## Al on Ga's site near the interface of amorphous SiO2 on amorphous InGaZnO4, 0.3 Å into the amorphous InGaZnO4 from interface 1
TASK results
remark: one site in one model; shallow levels aren't counted
stable charge q between the valence and conduction band edges of a-InGaZnO$_4$: 0.00 e